DFT results

Within WC, Ba₂TiRuO₆ in P4/mmm, tetragonal is found to have a magnetic moment of 0.1 Bohr magnetons per atom.

A sheet of LiVI4 was studied in AM05 (remark: not the ground state), where its magnetic moment equals 0.0 Bohr magnetons per atom.

Within PBE+U, NaTlNiO₂ in P2₁/c, monoclinic is found to have a magnetic moment of 0.0 Bohr magnetons per atom.

Within PBEsol, FeCo in Imma, orthorhombic is found to have a magnetic moment of 2.2 Bohr magnetons per atom. In experiments on FeCo (phase not stated), the saturation moment per atom is 2.4 μB (293 K).

PtNi₂ in P3̄m1, trigonal was studied in PBEsol, where its magnetic moment equals 0.5 Bohr magnetons per atom.

Within PBE, Fe2PtNi in Cmmm (-1% biaxial strain in the (010) plane) is found to have a magnetic moment of 1.6 Bohr magnetons per atom.

Ba₃SrMn₄O₁₂ in P3̄m1, trigonal was studied in PBEsol+U (remark: not the ground state), where its magnetic moment equals 0.6 Bohr magnetons per atom.

CuGaO₂ in P3m1, trigonal was studied in HSE06, where its magnetic moment equals 0.0 Bohr magnetons per atom.

HfVNb₂N₄ in P2/m, monoclinic was studied in PBEsol, where its magnetic moment equals 0.1 Bohr magnetons per atom.

Within PBE, BaSrV₂S₆ in P6̄m2, hexagonal is found to have a magnetic moment of 0.1 Bohr magnetons per atom.

Pt₂Pd₂GeNi in Pmmm, orthorhombic was studied in PBEsol, where its magnetic moment equals 0.2 Bohr magnetons per atom.

KFe2As2 in I4/mmm (-4.5% uniaxial strain along [110], other dimensions held) was studied in PBE, where its magnetic moment equals 0.4 Bohr magnetons per atom.

Within PBEsol+U, CaFeSi2O6 in C2/c (-2.25% uniaxial strain along [001]) is found to have a magnetic moment of 0.4 Bohr magnetons per atom.

TiW in P4/mmm was studied in PBE (remark: doubtful), where its magnetic moment equals 0.2 Bohr magnetons per atom.

Within LDA, K2NiF4-type Sr₂MnO₄ (+1.12% shear strain between [100] and [001]) is found to have a magnetic moment of 0.0 Bohr magnetons per atom.

Within PBE, Y2CoSiGe in C2/m is found to have a magnetic moment of 0.0 Bohr magnetons per atom.

TiMo₂CrB₄ in Amm2, orthorhombic (+2% biaxial strain in the (100) plane, other dimensions held) was studied in PBE, where its magnetic moment equals 0.1 Bohr magnetons per atom.

YFe₂ in P6₃/mmc, hexagonal was studied in LAK, where its magnetic moment equals 1.1 Bohr magnetons per atom. As measured, YFe2 (cubic, Fd-3m) has a saturation moment per atom of 0.967 μB (magnetization).

Within PBEsol, MnFeNi₆ in P4/mmm, tetragonal is found to have a magnetic moment of 1.2 Bohr magnetons per atom.

Within r2SCAN, CsKVF5 in C2/m is found to have a magnetic moment of 0.0 Bohr magnetons per atom.

HfTiV2O8 in Pm was studied in PBEsol, where its magnetic moment equals 0.2 Bohr magnetons per atom.

Within r2SCAN, Li₄V₃Co₃O₁₂ in F222, orthorhombic is found to have a magnetic moment of 0.5 Bohr magnetons per atom.

VSnSSe₃ in P3m1, trigonal was studied in r2SCAN+rVV10, where its magnetic moment equals 0.2 Bohr magnetons per atom.

InMnO₃ in P6₃/mmc, hexagonal (-0.8% biaxial strain in the (0001) plane) was studied in HSE06 (remark: not the ground state), where its magnetic moment equals 0.8 Bohr magnetons per atom.